Calculated properties

* AgCrF5 (space group Immm), moments aligned ferromagnetically: r²SCAN (remark: doubtful: the average over energy may be far from the value at the Fermi level itself, and can even change the other way) density of states within about 0.4 eV of the Fermi energy 0.504 states/eV per atom
* S7Sn3TeTi (space group P3m1), +1.2% axial strain in the [11-20] direction: MS0 (remark: doubtful: the average over energy may be far from the value at the Fermi level itself, and can even change the other way) density of states within about 0.4 eV of the Fermi energy 0.267 states/eV per atom
* Fe2NiB (space group I-4): HSE density of states within about 0.4 eV of the Fermi energy 0.326 states/eV per atom, spin polarization near the Fermi level -38.15 %, largest local magnetic moment (spin contribution) 3.129 Bohr magnetons
* Cu2CoGaSe4 (space group Fmm2), spins 120° spiral: AM05 density of states within about 0.4 eV of the Fermi energy 0.596 states/eV per atom, largest local magnetic moment (spin contribution) 1.980 Bohr magnetons, relative energy vs. the run started with all spins parallel -14.90 meV per Co atom
* Cr7Se8 (space group C2/m): GGA-PBEsol density of states within about 0.4 eV of the Fermi energy 0.635 states/eV per atom, spin polarization near the Fermi level 28.34 %, largest local magnetic moment (spin contribution) 3.095 Bohr magnetons
* Ga6PSb5 (space group Pmmm), in the unit cell of In6PSb5: HSE (remark: doubtful: the cells may differ in a second way, such as a distortion that only some of them made, so their differences needn't come from the stated change) density of states within about 0.4 eV of the Fermi energy 0.365 states/eV per atom
* HfZr3STe7 (space group P3m1), -0.8% biaxial strain in the (0001) plane: HSE06+D3(BJ) density of states within about 0.4 eV of the Fermi energy 0.177 states/eV per atom
* GaNi2Pd8 (space group C2/m), non-spin-polarized: LDA density of states within about 0.4 eV of the Fermi energy 1.517 states/eV per atom
* Ca4MgZn3Ge4 (space group Imm2), on the lattice of Ba4MgZn3Ge4: HSE density of states within about 0.4 eV of the Fermi energy 0.190 states/eV per atom
* FePt3Ni12 (space group P4/mmm), at 6 GPa: r²SCAN density of states within about 0.4 eV of the Fermi energy 1.004 states/eV per atom, spin polarization near the Fermi level -67.70 %, largest local magnetic moment (spin contribution) 3.107 Bohr magnetons
* Al4AsGa8PSb10 (space group Cm): r²SCAN density of states within about 0.4 eV of the Fermi energy 0.049 states/eV per atom
* niobium diselenide (NbSe2) (space group Pa-3): r2SCAN+rVV10 density of states within about 0.4 eV of the Fermi energy 1.067 states/eV per atom, energy difference ΔE with respect to the octahedral 1T phase 403.6 meV atom⁻¹
* Ge2Pt2Ru5Si2 (space group P3m1): HSEsol density of states within about 0.4 eV of the Fermi energy 0.448 states/eV per atom
* InSb (space group Cmcm): LAK density of states within about 0.4 eV of the Fermi energy 0.365 states/eV per atom
* CHf4N3 (space group C2/c), sheared by +4.5% between the [010] and [100] axes: r²SCAN density of states within about 0.4 eV of the Fermi energy 0.252 states/eV per atom, E(ε) − E(0) 13.25 meV atom⁻¹, shear stress τ 8.012 GPa
* Ta2TiSiC4 (space group P3m1), P3m1 order with 10% unlike pairs: r²SCAN (remark: doubtful: the average over energy may be far from the value at the Fermi level itself, and can even change the other way) density of states within about 0.4 eV of the Fermi energy 0.296 states/eV per atom
* Al9NbTi2 (space group C2/m): LDA density of states within about 0.4 eV of the Fermi energy 0.364 states/eV per atom
* AuNi8Sc2Zn (space group P-4m2): r²SCAN density of states within about 0.4 eV of the Fermi energy 0.814 states/eV per atom
* Hf4MoS8Te2 (space group P3m1): r2SCAN+rVV10 density of states within about 0.4 eV of the Fermi energy 0.294 states/eV per atom, polycrystalline shear modulus in the Voigt-Reuss-Hill approximation 25.41 GPa, Young's modulus (Voigt–Reuss–Hill average) 61.87 GPa, C11 130.2 GPa, C12 24.64 GPa, C13 9.44 GPa
* In2Se3Y7 (space group C2/m), (001) biaxial strain, ε∥ = +3%, ε⊥ = 0: GGA-PBEsol density of states within about 0.4 eV of the Fermi energy 0.892 states/eV per atom, E(ε) − E(0) 18.02 meV atom⁻¹, direction-averaged in-plane stress σip (positive for tension) 3.488 GPa
* Br2Ca3Fe2O5 (space group I4/mmm), ε_biax = -3% in the (001) plane: r2SCAN+D3(BJ) density of states within about 0.4 eV of the Fermi energy 0.206 states/eV per atom, spin polarization near the Fermi level -51.72 %, E(ε) − E(0) 15.49 meV atom⁻¹, direction-averaged in-plane stress σip (positive for tension) -6.625 GPa
* Ba2CoCuN2 (space group Pmmm), in the unit cell of Ca2CoCuN2: vdW-DF2 density of states within about 0.4 eV of the Fermi energy 0.479 states/eV per atom
* Au2Cu7Sn3 (space group P3m1): TM density of states within about 0.4 eV of the Fermi energy 0.336 states/eV per atom
* copper cadmium tin sulfide (Cu2CdSnS4) (space group C2): rev-vdW-DF2 density of states within about 0.4 eV of the Fermi energy 0.459 states/eV per atom
* BaC6Ta4 (space group P4/mmm), -1% axial strain in the [110] direction: r²SCAN density of states within about 0.4 eV of the Fermi energy 0.487 states/eV per atom, E(ε) − E(0) 0.415 meV atom⁻¹, uniaxial stress (tension positive) -0.673 GPa
* CrPPt5 (space group P4/mmm), ferromagnetic alignment: LDA density of states within about 0.4 eV of the Fermi energy 0.736 states/eV per atom, spin polarization near the Fermi level 72.27 %, largest local magnetic moment (spin contribution) 2.833 Bohr magnetons
* HfMo2Si2Zr (space group Pmn21): vdW-DF-cx density of states within about 0.4 eV of the Fermi energy 0.471 states/eV per atom
* Ag2HgS2Se2Sn (space group P1), ordering with P1 symmetry, 50% of pairs unlike: GGA-PBEsol density of states within about 0.4 eV of the Fermi energy 0.198 states/eV per atom, energy per atom referenced to the C2 atomic arrangement 41.80 meV atom⁻¹
* Zr3TaMn8 (space group R3m), no spin: SOGGA density of states within about 0.4 eV of the Fermi energy 1.489 states/eV per atom
* N8Ta5V3 (space group Amm2): HSE density of states within about 0.4 eV of the Fermi energy 0.139 states/eV per atom
* Y6AsBi3Sb2 (space group C2), +1.5% uniaxial strain along [100]: GGA-PBEsol density of states within about 0.4 eV of the Fermi energy 0.183 states/eV per atom, E(ε) − E(0) 1.289 meV atom⁻¹, uniaxial stress (tension positive) 1.049 GPa
* Cu2NiSe4Si (space group Pmn21): GGA-PBEsol density of states within about 0.4 eV of the Fermi energy 0.694 states/eV per atom, spin polarization near the Fermi level -14.79 %, largest local magnetic moment (spin contribution) 0.383 Bohr magnetons